Calculated properties

Calculations on hexagonal La2O3 (P-3m1) (temperature: 300) with Boltzmann equation in r2SCAN yield a r²SCAN-calculated mean κ$_{ph}$ at room temperature of 4.1 W/(m K), a minimum principal component of κ$_{ph}$(300 K) from the BTE at the r²SCAN level of 3.99 W/(m K), a ratio of maximum to minimum directional lattice thermal conductivity at room temperature from the Boltzmann transport equation with the r2SCAN functional of 1.03, a r2SCAN BTE mode-averaged phonon linewidth normalized by frequency at room temperature of 3.80 % and a relative coherence contribution to the lattice thermal conductivity at room temperature (BTE, r2SCAN) of 7.00 %. With Boltzmann equation in r2SCAN, we obtain for BeBON (R3m) (temperature: 300) a r²SCAN-calculated mean κ$_{ph}$ at room temperature of 399.0 W/(m K), a minimum principal component of κ$_{ph}$(300 K) from the BTE at the r²SCAN level of 257.77 W/(m K), a ratio of maximum to minimum directional lattice thermal conductivity at room temperature from the Boltzmann transport equation with the r2SCAN functional of 1.82, a r2SCAN BTE mode-averaged phonon linewidth normalized by frequency at room temperature of 0.11 % and a relative coherence contribution to the lattice thermal conductivity at room temperature (BTE, r2SCAN) of 0.10 %. Calculations on VCr2MnAl (R3m) (temperature: 300) with Boltzmann equation in r2SCAN (remark: without scattering by spins) yield a r²SCAN-calculated mean κ$_{ph}$ at room temperature of 43.6 W/(m K), a minimum principal component of κ$_{ph}$(300 K) from the BTE at the r²SCAN level of 41.20 W/(m K) and a ratio of maximum to minimum directional lattice thermal conductivity at room temperature from the Boltzmann transport equation with the r2SCAN functional of 1.09. With Boltzmann equation in r2SCAN, we obtain for MgIr$_{2}$Se$_{4}$ (Fd$\bar{3}$m) (temperature: 300) a r²SCAN-calculated mean κ$_{ph}$ at room temperature of 18.2 W/(m K), a minimum principal component of κ$_{ph}$(300 K) from the BTE at the r²SCAN level of 18.19 W/(m K), a ratio of maximum to minimum directional lattice thermal conductivity at room temperature from the Boltzmann transport equation with the r2SCAN functional of 1.00, a r2SCAN BTE mode-averaged phonon linewidth normalized by frequency at room temperature of 0.29 % and a relative coherence contribution to the lattice thermal conductivity at room temperature (BTE, r2SCAN) of 1.07 %. With Boltzmann equation in r2SCAN, we obtain for Be2Al2CSeS2 (P-4m2) (temperature: 300) a r²SCAN-calculated mean κ$_{ph}$ at room temperature of 61.0 W/(m K), a minimum principal component of κ$_{ph}$(300 K) from the BTE at the r²SCAN level of 34.32 W/(m K), a ratio of maximum to minimum directional lattice thermal conductivity at room temperature from the Boltzmann transport equation with the r2SCAN functional of 2.17, a r2SCAN BTE mode-averaged phonon linewidth normalized by frequency at room temperature of 0.29 % and a relative coherence contribution to the lattice thermal conductivity at room temperature (BTE, r2SCAN) of 0.17 %. Calculations on TbMoN$_{3}$ (I4$_{1}$) (temperature: 300) with Boltzmann equation in r2SCAN yield a r²SCAN-calculated mean κ$_{ph}$ at room temperature of 1.46 W/(m K), a minimum principal component of κ$_{ph}$(300 K) from the BTE at the r²SCAN level of 1.41 W/(m K), a ratio of maximum to minimum directional lattice thermal conductivity at room temperature from the Boltzmann transport equation with the r2SCAN functional of 1.10, a mean phonon Γ/ω (r2SCAN, 300 K) of 3.2 % and a relative coherence contribution to the lattice thermal conductivity at room temperature (BTE, r2SCAN) of 47.75 %. Calculations on Cs$_{4}$RbSiBiAs$_{2}$ (P2$_{1}$/m) (temperature: 300) with Boltzmann equation in r2SCAN yield a r²SCAN-calculated mean κ$_{ph}$ at room temperature of 0.23 W/(m K), a minimum principal component of κ$_{ph}$(300 K) from the BTE at the r²SCAN level of 0.16 W/(m K), a ratio of maximum to minimum directional lattice thermal conductivity at room temperature from the Boltzmann transport equation with the r2SCAN functional of 1.82, a r2SCAN BTE mode-averaged phonon linewidth normalized by frequency at room temperature of 5.67 % and a relative coherence contribution to the lattice thermal conductivity at room temperature (BTE, r2SCAN) of 40.63 %. Calculations on LaSn$_{6}$Ru$_{3}$IrTe$_{6}$ (R$\bar{3}$) (temperature: 300) with Boltzmann equation in r2SCAN yield a r²SCAN-calculated mean κ$_{ph}$ at room temperature of 0.64 W/(m K), a minimum principal component of κ$_{ph}$(300 K) from the BTE at the r²SCAN level of 0.62 W/(m K), a ratio of maximum to minimum directional lattice thermal conductivity at room temperature from the Boltzmann transport equation with the r2SCAN functional of 1.08, a r2SCAN BTE mode-averaged phonon linewidth normalized by frequency at room temperature of 3.91 % and a relative coherence contribution to the lattice thermal conductivity at room temperature (BTE, r2SCAN) of 43.38 %. Calculations on Cs$_{4}$VSe$_{4}$ (P4$_{2}$/nmc) (temperature: 300) with Boltzmann equation in r2SCAN (remark: without scattering by spins) yield a r²SCAN-calculated mean κ$_{ph}$ at room temperature of 0.37 W/(m K), a minimum principal component of κ$_{ph}$(300 K) from the BTE at the r²SCAN level of 0.36 W/(m K) and a ratio of maximum to minimum directional lattice thermal conductivity at room temperature from the Boltzmann transport equation with the r2SCAN functional of 1.03. With Boltzmann equation in r2SCAN, we obtain for wurtzite-derived Mg$_{2}$SbN$_{3}$ (temperature: 300) a r²SCAN-calculated mean κ$_{ph}$ at room temperature of 41.1 W/(m K), a minimum principal component of κ$_{ph}$(300 K) from the BTE at the r²SCAN level of 36.67 W/(m K), a ratio of maximum to minimum directional lattice thermal conductivity at room temperature from the Boltzmann transport equation with the r2SCAN functional of 1.29, a r2SCAN BTE mode-averaged phonon linewidth normalized by frequency at room temperature of 0.48 % and a relative coherence contribution to the lattice thermal conductivity at room temperature (BTE, r2SCAN) of 0.37 %. With Boltzmann equation in r2SCAN, we obtain for CrRh3O6 (R3) (temperature: 300) (remark: without scattering by spins) a r²SCAN-calculated mean κ$_{ph}$ at room temperature of 55.7 W/(m K), a minimum principal component of κ$_{ph}$(300 K) from the BTE at the r²SCAN level of 54.49 W/(m K) and a ratio of maximum to minimum directional lattice thermal conductivity at room temperature from the Boltzmann transport equation with the r2SCAN functional of 1.07. Calculations on boron nitride (F$\bar{4}$3m) (temperature: 300) with Boltzmann equation in r2SCAN yield a r²SCAN-calculated mean κ$_{ph}$ at room temperature of 849.7 W/(m K), a minimum principal component of κ$_{ph}$(300 K) from the BTE at the r²SCAN level of 849.73 W/(m K), a ratio of maximum to minimum directional lattice thermal conductivity at room temperature from the Boltzmann transport equation with the r2SCAN functional of 1.00, a r2SCAN BTE mode-averaged phonon linewidth normalized by frequency at room temperature of 0.04 % and a relative coherence contribution to the lattice thermal conductivity at room temperature (BTE, r2SCAN) of 0.14 %. When it is measured, the thermal conductivity is 748 W/(m K) (cubic, 300 K). Calculations on ZrSn2O6 (P42/mnm) (temperature: 300) with Boltzmann equation in r2SCAN yield a r²SCAN-calculated mean κ$_{ph}$ at room temperature of 25.0 W/(m K), a minimum principal component of κ$_{ph}$(300 K) from the BTE at the r²SCAN level of 22.71 W/(m K), a ratio of maximum to minimum directional lattice thermal conductivity at room temperature from the Boltzmann transport equation with the r2SCAN functional of 1.30, a r2SCAN BTE mode-averaged phonon linewidth normalized by frequency at room temperature of 1.14 % and a relative coherence contribution to the lattice thermal conductivity at room temperature (BTE, r2SCAN) of 2.15 %. With Boltzmann equation in r2SCAN, we obtain for chalcopyrite CdSiSb$_{2}$ (temperature: 300) a r²SCAN-calculated mean κ$_{ph}$ at room temperature of 6.2 W/(m K), a minimum principal component of κ$_{ph}$(300 K) from the BTE at the r²SCAN level of 5.79 W/(m K), a ratio of maximum to minimum directional lattice thermal conductivity at room temperature from the Boltzmann transport equation with the r2SCAN functional of 1.10, a r2SCAN BTE mode-averaged phonon linewidth normalized by frequency at room temperature of 0.93 % and a relative coherence contribution to the lattice thermal conductivity at room temperature (BTE, r2SCAN) of 1.60 %. With Boltzmann equation in r2SCAN, we obtain for CsRbPbSi (I4$_{1}$/a) (temperature: 300) a r²SCAN-calculated mean κ$_{ph}$ at room temperature of 0.24 W/(m K), a minimum principal component of κ$_{ph}$(300 K) from the BTE at the r²SCAN level of 0.23 W/(m K), a ratio of maximum to minimum directional lattice thermal conductivity at room temperature from the Boltzmann transport equation with the r2SCAN functional of 1.12, a r2SCAN BTE mode-averaged phonon linewidth normalized by frequency at room temperature of 5.77 % and a relative coherence contribution to the lattice thermal conductivity at room temperature (BTE, r2SCAN) of 37.78 %. Calculations on Cs$_{4}$PbGe$_{3}$ (P$\bar{4}$3n) (temperature: 300) with Boltzmann equation in r2SCAN yield a r²SCAN-calculated mean κ$_{ph}$ at room temperature of 0.21 W/(m K), a minimum principal component of κ$_{ph}$(300 K) from the BTE at the r²SCAN level of 0.21 W/(m K), a ratio of maximum to minimum directional lattice thermal conductivity at room temperature from the Boltzmann transport equation with the r2SCAN functional of 1.00, a r2SCAN BTE mode-averaged phonon linewidth normalized by frequency at room temperature of 6.51 % and a relative coherence contribution to the lattice thermal conductivity at room temperature (BTE, r2SCAN) of 49.47 %. Calculations on BaCd$_{2}$Sb$_{2}$ (Pnma) (temperature: 300) with Boltzmann equation in r2SCAN yield a r²SCAN-calculated mean κ$_{ph}$ at room temperature of 0.63 W/(m K), a minimum principal component of κ$_{ph}$(300 K) from the BTE at the r²SCAN level of 0.45 W/(m K), a ratio of maximum to minimum directional lattice thermal conductivity at room temperature from the Boltzmann transport equation with the r2SCAN functional of 2.08, a r2SCAN BTE mode-averaged phonon linewidth normalized by frequency at room temperature of 4.33 % and a relative coherence contribution to the lattice thermal conductivity at room temperature (BTE, r2SCAN) of 22.26 %. With Boltzmann equation in r2SCAN, we obtain for CaHfO3 (R-3) (temperature: 300) a r²SCAN-calculated mean κ$_{ph}$ at room temperature of 9.7 W/(m K), a minimum principal component of κ$_{ph}$(300 K) from the BTE at the r²SCAN level of 8.02 W/(m K), a ratio of maximum to minimum directional lattice thermal conductivity at room temperature from the Boltzmann transport equation with the r2SCAN functional of 1.31, a r2SCAN BTE mode-averaged phonon linewidth normalized by frequency at room temperature of 1.74 % and a relative coherence contribution to the lattice thermal conductivity at room temperature (BTE, r2SCAN) of 3.01 %. Calculations on Mg$_{2}$GaSbN$_{4}$ (I$\bar{4}$) (temperature: 300) with Boltzmann equation in r2SCAN yield a r²SCAN-calculated mean κ$_{ph}$ at room temperature of 55.2 W/(m K), a minimum principal component of κ$_{ph}$(300 K) from the BTE at the r²SCAN level of 53.36 W/(m K), a ratio of maximum to minimum directional lattice thermal conductivity at room temperature from the Boltzmann transport equation with the r2SCAN functional of 1.10, a r2SCAN BTE mode-averaged phonon linewidth normalized by frequency at room temperature of 0.41 % and a relative coherence contribution to the lattice thermal conductivity at room temperature (BTE, r2SCAN) of 0.13 %. With Boltzmann equation in r2SCAN, we obtain for Be$_{2}$B$_{2}$O$_{5}$ (Cmc2$_{1}$) (temperature: 300) a r²SCAN-calculated mean κ$_{ph}$ at room temperature of 64.4 W/(m K), a minimum principal component of κ$_{ph}$(300 K) from the BTE at the r²SCAN level of 44.22 W/(m K), a ratio of maximum to minimum directional lattice thermal conductivity at room temperature from the Boltzmann transport equation with the r2SCAN functional of 1.99, a r2SCAN BTE mode-averaged phonon linewidth normalized by frequency at room temperature of 0.40 % and a relative coherence contribution to the lattice thermal conductivity at room temperature (BTE, r2SCAN) of 1.00 %. With Boltzmann equation in r2SCAN, we obtain for MgSc$_{2}$O$_{4}$ (Fd$\bar{3}$m) (temperature: 300) a r²SCAN-calculated mean κ$_{ph}$ at room temperature of 23.0 W/(m K), a minimum principal component of κ$_{ph}$(300 K) from the BTE at the r²SCAN level of 23.03 W/(m K), a ratio of maximum to minimum directional lattice thermal conductivity at room temperature from the Boltzmann transport equation with the r2SCAN functional of 1.00, a r2SCAN BTE mode-averaged phonon linewidth normalized by frequency at room temperature of 1.13 % and a relative coherence contribution to the lattice thermal conductivity at room temperature (BTE, r2SCAN) of 3.10 %. Calculations on tetragonal lead tellurite (temperature: 300) with Boltzmann equation in r2SCAN yield a r²SCAN-calculated mean κ$_{ph}$ at room temperature of 0.74 W/(m K), a minimum principal component of κ$_{ph}$(300 K) from the BTE at the r²SCAN level of 0.69 W/(m K), a ratio of maximum to minimum directional lattice thermal conductivity at room temperature from the Boltzmann transport equation with the r2SCAN functional of 1.09, a r2SCAN BTE mode-averaged phonon linewidth normalized by frequency at room temperature of 7.83 % and a relative coherence contribution to the lattice thermal conductivity at room temperature (BTE, r2SCAN) of 45.30 %. With Boltzmann equation in r2SCAN, we obtain for Al$_{2}$SeO$_{6}$ (P4$_{2}$/mnm) (temperature: 300) a r²SCAN-calculated mean κ$_{ph}$ at room temperature of 37.9 W/(m K), a minimum principal component of κ$_{ph}$(300 K) from the BTE at the r²SCAN level of 35.57 W/(m K), a ratio of maximum to minimum directional lattice thermal conductivity at room temperature from the Boltzmann transport equation with the r2SCAN functional of 1.19, a r2SCAN BTE mode-averaged phonon linewidth normalized by frequency at room temperature of 0.63 % and a relative coherence contribution to the lattice thermal conductivity at room temperature (BTE, r2SCAN) of 1.43 %. Calculations on Mg3MoN4 (I-42m) (temperature: 300) with Boltzmann equation in r2SCAN yield a r²SCAN-calculated mean κ$_{ph}$ at room temperature of 42.3 W/(m K), a minimum principal component of κ$_{ph}$(300 K) from the BTE at the r²SCAN level of 40.93 W/(m K), a ratio of maximum to minimum directional lattice thermal conductivity at room temperature from the Boltzmann transport equation with the r2SCAN functional of 1.05, a r2SCAN BTE mode-averaged phonon linewidth normalized by frequency at room temperature of 0.48 % and a relative coherence contribution to the lattice thermal conductivity at room temperature (BTE, r2SCAN) of 0.46 %.